{"compound": "Rb2TiTeO6", "space_group": "R3", "system": "temperature: 300, carriers: holes, doping: 19", "method": "r2SCAN", "longitudinal modulus M passed to AMSET [GPa]": 116}
{"compound": "Cs2TeSe3", "space_group": "P21/c", "method": "strained cells' stresses (r2SCAN+rVV10)", "longitudinal modulus M passed to AMSET [GPa]": 18}